Task: estimate the DFT (r2SCAN) result for strontium ruthenium rhodium germanide (Sr₂RuRhGe₂) (space group #115).
Answer: resistivity–mean free path product along the worst axis 22.9 ×10⁻¹⁶ Ω m²